Simulation summary

| crystal | space group | case | theory | remark | result |
|---|---|---|---|---|---|
| post-reaction complex for the gas-phase ligand metathesis RhCl3 + BBr3 → RhBrCl2 + BBr2Cl | - | spin multiplicity 1 | ωB97X-D3(BJ) | - | r_Rh–Cl (bond cleaved in the reaction) 4.40 angstrom; MBO of the Rh–Cl bond that breaks in the reaction 0.00; r_B–Br (bond cleaved in the reaction) 2.11 angstrom; MBO of the B–Br bond that breaks in the reaction 0.78; r(Rh–Br) for the bond made in the reaction 2.36 angstrom; Mayer bond order of the Rh–Br bond formed in the reaction 0.87 |
| Si3H8* + F* → SiH3SiH2SiH2* + HF* step on the (110) facet of tetragonal-phase MoSi2 with Mo/Si termination | - | - | harmonic transition-state theory on RPBE//rev-vdW-DF2 | an adsorbate has partly split | log10 of the forward rate constant in site⁻¹ s⁻¹ at 200 °C and unit coverages 0.7; log10 of the forward rate constant in site⁻¹ s⁻¹ at 300 °C and unit coverages 2.8; log10 of the forward rate constant in site⁻¹ s⁻¹ at 400 °C and unit coverages 4.4 |
| SiO2/strained-Si0.75Ge0.25(001) (in-plane lattice constant of Si) | - | Si dangling bond (backed by two Si and one Ge, a centre of the Pb family) (charge 0; spin moment 1 μB; 0.9 Å into the Si0.75Ge0.25 from the interface; nearest its centre are Si at 0.0 Å, Si at 2.3 Å and Si at 2.3 Å) in a stack | PBEsol on HSE06 geometries | atoms' shifts narrowly missed their lab check; one small model of the interface; the alloy is an ordered stand-in | Si 2p ΔBE due to the defect (initial state, single atom, r = 0.0 Å from the defect centre) 0.08 eV; mean initial-state Si 2p core-level shift (CLS) in binding energy due to the defect for 2 atoms at 2.3 Å from its centre 0.01 eV; Ge 2p ΔBE due to the defect (initial state, single atom, r = 2.4 Å from the defect centre) -0.02 eV; O 1s ΔBE due to the defect (initial state, single atom, r = 3.1 Å from the defect centre) -0.02 eV; O 1s ΔBE due to the defect (initial state, single atom, r = 3.5 Å from the defect centre) 0.00 eV; O 1s ΔBE due to the defect (initial state, single atom, r = 3.6 Å from the defect centre) 0.01 eV |
| a 5-atom Co cluster on Si(111), with one CH3 on each top Si atom | - | - | r2SCAN+rVV10 | this method missed its lab check; reactions weren't searched for, so a lower one may exist | energy difference E(surface bonds broken) − E(lowest intact form) 2.98 eV |
| conversion of surface-bound CH3CH(CH3)OH to surface-bound CH3C(CH3)OH and one H adatom on Rh(111) with acac preadsorbed at an areal density of 1.9 nm⁻² | - | 1.57 nm² cell, acac: acetylacetonate | optB88-vdW//rev-vdW-DF2 | the same calculation in rev-vdW-DF2 missed its lab check on clean surfaces' barriers; the barrier may be too high, as the path starts above the reactants' lowest state; the clean surface's cell may differ in width | ΔEa,app (covered − clean), with gas-phase reference states 0.09 eV |
| purple gold | Fm-3m, No. 225 | substitutional iron impurity at the aluminum site | PBEsol on r2SCAN geometries | not checked against measurements | Fe impurity formation energy, referenced to bulk Fe and bulk Al 1.80 eV |
| polar o-ZrO2 co-doped with cation-site Al (3.12%) and anion-site Cl (1.56%) | - | zero stress, single Zr31AlO63Cl SQS, single domain, axis 1 ∥ long axis, axis 3 ∥ P (fluorite reference) | r2SCAN | not checked against measurements | d33 -2.2 pm/V; d31 -6.0 pm/V; d32 -3.0 pm/V; d15 -5.8 pm/V; d24 8.0 pm/V; d33,f (clamped film, along c) -4.56 pm/V |
| Zn2SnO4 (P4122) with W on 6.25% of the Sn sites (7.7×10²⁰ cm⁻³) | - | periodic array of neutral dopants, at the undoped r2SCAN lattice | r2SCAN | not checked against measurements | average linear lattice expansion if the cell were free to relax 0.102 %; lattice strain parallel to c on releasing the cell constraint 0.104 %; fractional change in lattice spacing normal to c if the supercell were relaxed 0.101 %; dopant lattice expansion coefficient β = (Δa/a)/N 1.32 Å³; theoretical shift in band-gap energy when only the dopants' lattice strain is included -0.013 eV |
| tantalum mononitride | P-62m, No. 189 | iodine interstitial defect, another low site, I takes a site of N and pushes that atom out, I next to 5 Ta and 5 N, host Ta/N displaced off the lattice sites, 0.41 Å from the nearest ideal N site | r2SCAN+rVV10 on rescaled r2SCAN geometries | not checked against measurements; the small cell strains the interstitial, raising its energy | relative energy (above r2SCAN's most stable site, which has I next to 5 Ta and 5 N, host Ta/N displaced off the lattice sites; without zero-point energy) 0.03 eV |
| amorphous oxide with a metal composition of In:Ga:Zn = 3:2:1 | - | Ga atom (bonded to 4 O at 1.82 to 1.87 Å), quenched, defect-free, sample ID 5 | LAK on r2SCAN geometries | such values missed their lab check; a learned potential made the glass | C_Q (e²qQ/h) of ⁷¹Ga 12.3 MHz |
| hexagonal boron nitride | - | pair made of a substitutional beryllium impurity at the boron site and a substitutional aluminum impurity at the boron site, at the measured lattice, charge +1, spin 1, about C1 symmetry, nucleus: B with 3 N at 1.42 to 1.44 Å, 3.18 Å from the atom with the most spin | HSE06 | in a test radical the isotropic part was over 25% off the all-electron value | smallest-magnitude principal value of the ¹¹B hyperfine tensor -8.17 MHz; intermediate-magnitude principal value of the ¹¹B hyperfine tensor -10.4 MHz; principal ¹¹B hyperfine coupling constant with the largest absolute value -14.8 MHz; core-polarization contribution to the ¹¹B isotropic hyperfine coupling constant 2.06 MHz |
| amorphous oxide of In and Zn in the atomic ratio 1:5 | - | Zn atom (with a share of the trapped electrons; neighbours O at 1.97, 1.98 and 2.09 Å; nearest metal Zn at 2.59 Å; 1.48 Å from the defect) at an O vacancy with one H 2.3 Å away (charge -1; as H on metal; the missing O was bonded to 1 In and 4 Zn; the metals nearest to the vacant site are Zn at 1.5 Å, Zn at 1.7 Å, Zn at 2.0 Å, Zn at 2.4 Å and In at 2.4 Å) | HSE06 ΔSCF on r2SCAN geometries | not checked against measurements; a learned potential made the glass; it may ionize in a larger cell; metals trap two of the electrons, and in HSE06 such forms are almost never as stable as charge +1; without the cell's charged background, about 0.2 eV higher per unit of positive charge | Zn 2p XPS binding energy shift vs. the mean over Zn atoms in the defect-free film 0.21 eV |
| a-Si3N4 with NH2 and NH surface densities of 4.3 and 4.3 nm⁻² | - | band of the rock of NH2 bonded to Si (mixed with the motion of the slab's own bonds; Si-N stretch of NH2 bonded to Si; the lower in wavenumber of 2 such; 4 modes per cell) at the reacting site before the step N-H* + HfCl4 → N-HfCl3* + HCl, cell area 1.2 nm² | PBEsol | not checked against measurements; one small patch, and a learned potential made the glass | IR band intensity per simulation cell (electric field along the surface normal) 40 km/mol |
| MgZn3Se4 | P-43m, No. 215 | substitutional germanium impurity at the zinc site, ordered alloy | DD-RSH-CAM | a charge may not be stable | ε(2+/1+) − Ev 1.66 eV; Ec − ε(2+/1+) 1.71 eV; ε(1+/0) − Ev 1.85 eV; Ec − ε(1+/0) 1.52 eV |
| monoclinic hafnium dioxide | P21/c, No. 14 | pair made of a lithium interstitial defect and a substitutional indium impurity at the hafnium site, charge +1, spin 1/2, about C1 symmetry, nucleus: O with 3 Hf at 2.13 to 2.16 Å and 1 O at 2.33 Å, with the most spin | HSE06 | - | smallest-magnitude principal value of the ¹⁷O hyperfine tensor 23.6 MHz; principal component of A(¹⁷O) with the second-largest magnitude 24.6 MHz; largest-magnitude principal value of the ¹⁷O hyperfine tensor -209 MHz; core spin-polarisation contribution to A_iso(¹⁷O) 66.4 MHz |
| monoclinic gallia | - | pair made of a gallium vacancy defect and a substitutional zirconium impurity at the gallium site, most stable geometry for each charge state | DD-r2SCAN | the supercell may bias an open shell's anisotropy; not checked against measurements | lowest principal elastic dipole moment at charge 0 (positive sign: defect expands the lattice) 2.0 eV; middle principal value of the elastic dipole tensor Pij at q = 0 (positive = expands the crystal) 4.3 eV; maximum eigenvalue of the elastic dipole tensor Pij for q = 0 (positive = expansive) 12.1 eV |